Calculated properties

Sn5STe4 (space group I4/mmm) by PBE -> formation enthalpy -0.28 eV/atom